Simulation summary

orthorhombic NGO, (001)-plane biaxial strain: +3%
functional: GGA-PBEsol
distance from neodymium to the furthest atom in its first coordination sphere: 2.720 Å
(001) out-of-plane strain: -2.797 %